Computed values

Within r²SCAN, the (100) surface plane of melilite-type Ba<sub>2</sub>CuGe<sub>2</sub>O<sub>7</sub> (4.2 Å film) is found to have a CBM depth below vacuum of 3.5 eV.
Sr2RuCuO6 (space group R3) was studied in optB88-vdW, where its computed bandgap energy equals 0.0 eV.
A Lu substitutional on Y in y-Y<sub>2</sub>Si<sub>2</sub>O<sub>7</sub> (1 in 8) was studied in HSE (remark: doubtful: it includes the strain energy of another functional's geometry), where its energy of substitution equals 0.3 eV.
Within r²SCAN, the (100) surface plane of orthorhombic Mn<sub>3</sub>B<sub>4</sub> (space group Immm, no. 71) (4.4 Å film) is found to have an average DOS within approximately ±0.2 eV of the Fermi level of 0.498 states/eV per atom, a spin polarization P close to the Fermi level of -31.63 % and a maximum spin magnetic moment on a single atom of 3.599 Bohr magnetons.